First-principles data

Within LAK on r2SCAN geometries, an O atom (bonded to 1 In, 1 Ga and 1 Zn; 3.49 Å from the defect) at an O vacancy holding one H (charge +1; as H on metal; the missing O was bonded to 1 In, 1 Ga and 1 Zn; nearest metals Ga at 1.5 Å, Zn at 2.4 Å, In at 3.3 Å, Zn at 3.4 Å and Zn at 3.4 Å) in low-density a-InGaZnO4 model with ρ = 5.24 g·cm⁻³ (remark: such values missed their lab check; a learned potential made the glass) is found to have a ¹⁷O quadrupolar coupling constant C_Q of 4.68 MHz.